Computed values

We ran r2SCAN on Ba2Pt4Zn3Sn (P-4m2) and found that its permittivity at 633 nm (ε1) is -8.8 and its permittivity at 633 nm (ε2) is 16. We ran HSE06 on Li₃Mg₂UO₆ (C2/m, monoclinic) and found that its theoretical band gap is 4.00 eV. We ran r²SCAN+U+rVV10 on albertiniite (FeSO₃·3H₂O) and found that its mean Bader charge (Fe) is 1.55 e, its mean Bader charge (H) is 0.64 e, its mean Bader charge (S) is 2.60 e and its mean Bader charge (O) is -1.33 e. When C₁₀H₅Ag₂N₃O₄ (Cc, monoclinic) is calculated with r²SCAN+rVV10, the electron density of states mass is 3.6 m_e, the effective density of conduction states at 300 K is 1.7e+20 per cm³, the distance to the next conduction band is 0.07 eV, the hole mass is 2.2 m_e, the hole density of states mass is 4.1 m_e and the effective density of valence states at 300 K is 2.1e+20 per cm³.